DFT results

C2H18MnN2O12S2 [P-1] by r2SCAN+U+rVV10 -> Weiss temperature θW -0.27 K
ZnAu5Mg6 [Immm] by r2SCAN -> intensity reflection coefficient at 450 nm 88 %, intensity reflection coefficient at 550 nm 88 %, intensity reflection coefficient at 633 nm 87 %, intensity reflection coefficient at 650 nm 87 %
Ba2SiSe3S [P21/m] by r2SCAN+rVV10 -> bulk/shear modulus ratio 2.09, speed of longitudinal sound waves 3.27 km/s, shear wave velocity 1.77 km/s, mean acoustic wave velocity 1.97 km/s, Debye temperature (ΘD) 191 K, amorphous limit of the lattice thermal conductivity 0.40 W/m·K
MnSrLi2Cl8 [P-1] by HSE06 -> calculated E_gap 1.73 eV
AlMnTeO6 [C2/c] by r2SCAN+U -> mh* along [101] 1.7 m_e, mh* (∥ b) 1.8 m_e, effective mass of holes at 27° to the a-axis 6.3 m_e
TiNaF4 [Pbcn] by r2SCAN+U -> E_above_hull 0.0 meV/atom, ρ 3.08 g/cm³
UMg2Tl3Se6 [C2/m] by HSE06 -> calculated Eg^dir 1.87 eV
Nd3Si2S8I [C2/c] by r2SCAN -> average Bader volume of Nd 19.2 Å³, average Bader volume of Si 5.2 Å³, average Bader volume of S 27.9 Å³, average Bader volume of I 45.5 Å³
PdHgCs2Cl6 [I4/mmm] by r2SCAN+rVV10 -> average net Bader charge per Cs atom 0.88 e, average net Bader charge per Hg atom 0.86 e, average net Bader charge per Pd atom 0.72 e, average net Bader charge per Cl atom -0.56 e
AgZr2Mg2 [I4/mmm] by r2SCAN -> average Bader volume of Mg 9.5 Å³, average Bader volume of Zr 27.1 Å³, average Bader volume of Ag 31.7 Å³
Co3Ta2P [P63/mmc] by r2SCAN -> ε1 at 633 nm -3.3, imaginary part of the dielectric constant at a wavelength of 633 nm 22
Sr2InGa2 [C2/m] by r2SCAN -> C_abs/V of a small sphere in water (400–700 nm) 14 μm²/μm³, C_abs/V of a small sphere in water (700–1350 nm) 4.7 μm²/μm³
RuNi2Y6 [Immm] by r2SCAN -> electron population outside the atomic regions per formula unit 0.53
AgNp2I8 [C2/m] by r2SCAN+rVV10 -> occupied I 5p band centre relative to EF -2.30 eV
InZnAg5 [P4/mmm] by r2SCAN -> (ρλ)_max (worst transport axis) 10.8 ×10⁻¹⁶ Ω m²
Fe6TmGe6 [Immm] by r2SCAN -> number of 5d electrons per thulium atom in filled states 2.6, occupied Tm 5d band centre relative to EF -3.61 eV, number of 3d electrons per iron atom in filled states 6.8, occupied Fe 3d band centre relative to EF -2.95 eV, number of 4s electrons per germanium atom in filled states 1.4, occupied Ge 4s band centre relative to EF -9.40 eV